## orthorhombic Zn₄S₃Se [Amm2]
DFT-PBE results
energy of formation: -0.8 eV/atom

## tetragonal cadmium selenochromite [I4₁/amd], Fe atom occupying a Cd lattice site (Fe_Cd), 1 in every 4 substituted
mBJ results
net spin moment of the cell: 28 μB
largest spin moment on one atom: 3.494 μB